compound  space group  functional  G0W0 electron lifetime at 2 eV [fs]  G0W0 electron inelastic mean free path at 2 eV [nm]  G0W0 electron inelastic mean free path at 5 eV [nm]  τ_h at 2 eV (G₀W₀) [fs]  hole IMFP at 2 eV (G0W0) [nm]
tetragonal Co2YB2C  #139  G₀W₀@r²SCAN  4.5  2.5  1.3  2.5  0.4
cubic Ru3Ta  #221  G₀W₀@r²SCAN  8.5  3.19  1.4  3.8  1.7